Calculated properties

Task: estimate the r²SCAN+D3(BJ) result for SrLu2S2H4 (I4/mmm) (+1% uniaxial strain along [100], other dimensions held).
Answer: elastic strain energy 0.751 meV/atom and axial stress under uniaxial loading (tensile positive) 1.660 GPa

Q: What does HSE06 give for HfZrMn4 (F-43m) (-1% uniaxial strain along [110]) (remark: doubtful)?
A: The elastic strain energy is 1.011 meV/atom and the axial stress under uniaxial loading (tensile positive) is -1.818 GPa.

Task: estimate the rVV10 result for monoclinic NaGaAs (No. 12) ([001], [010] shear strain component = +3.38%).
Answer: elastic strain energy 0.996 meV/atom and σ_shear 0.388 GPa

Task: estimate the MACE-MPA-0+D3(BJ) (machine-learned potential) result for Ba3Sn2O7 (Cmmm) (-1% biaxial strain in the (001) plane).
Answer: elastic strain energy 1.917 meV/atom and average in-plane stress (tensile positive) -2.023 GPa

Q: What does CHGNet 0.3.0 (machine-learned potential) give for D022 VNi3 (+1.6% uniaxial deformation along [001])?
A: The elastic strain energy is 0.536 meV/atom and the axial stress under uniaxial loading (tensile positive) is 1.013 GPa.

Task: estimate the r²SCAN+D3(BJ)-ATM result for rhombohedral Cs2Rb2BeAsP (No. 160) (+1.5% (0001) biaxial strain).
Answer: elastic strain energy 1.837 meV/atom and average in-plane stress (tensile positive) 0.487 GPa

Task: estimate the SevenNet-l3i5 (machine-learned potential) result for orthorhombic Y2ScInN4 (No. 65) (-3% uniaxial deformation along [010]).
Answer: elastic strain energy 7.924 meV/atom and axial stress under uniaxial loading (tensile positive) -6.521 GPa

Q: What does PBEsol give for orthorhombic BeZn3S2Se2 (No. 35) (under biaxial strain of +1% in the (001) plane, other dimensions fixed)?
A: The elastic strain energy is 1.959 meV/atom and the average in-plane stress (tensile positive) is 1.591 GPa.

Task: estimate the PET-OMAD-S (machine-learned potential) result for tetragonal GeSi2 (No. 119) (-1.2% uniaxial deformation along [001]).
Answer: elastic strain energy 0.830 meV/atom and axial stress under uniaxial loading (tensile positive) -1.053 GPa

Task: estimate the r²SCAN+rVV10+SOC result for Mg2Pb2SnS5 (R3m) (+2.4% uniaxial strain along [0001], other dimensions held).
Answer: elastic strain energy 4.465 meV/atom and axial stress under uniaxial loading (tensile positive) 2.653 GPa

Q: What does r²SCAN+SOC give for rhombohedral Li3MoO3F3 (No. 146) (+2% (0001) biaxial strain)?
A: The elastic strain energy is 3.615 meV/atom and the average in-plane stress (tensile positive) is 2.745 GPa.

Q: What does LDA give for triclinic CsVOBrCl3 (No. 1) (+2% (100) biaxial strain)?
A: The elastic strain energy is 1.187 meV/atom and the average in-plane stress (tensile positive) is 0.370 GPa.

Q: What does r²SCAN give for tetragonal Na3H2At (No. 139) (-1% (001) biaxial strain)?
A: The elastic strain energy is 0.734 meV/atom and the average in-plane stress (tensile positive) is -0.579 GPa.

Q: What does r²SCAN give for tetragonal CaPb2SnTe4 (No. 123) (under biaxial strain of +2.4% in the (001) plane, other dimensions fixed)?
A: The elastic strain energy is 13.30 meV/atom and the average in-plane stress (tensile positive) is 2.444 GPa.

Q: What does PBEsol give for trigonal GaAl2P3 (No. 156) (+2% uniaxial deformation along [0001])?
A: The elastic strain energy is 3.710 meV/atom and the axial stress under uniaxial loading (tensile positive) is 2.981 GPa.

Q: What does bond-order (force field) give for zinc blende cadmium(II) selenide (+2% (110) biaxial strain)?
A: The elastic strain energy is 5.980 meV/atom and the average in-plane stress (tensile positive) is 1.723 GPa.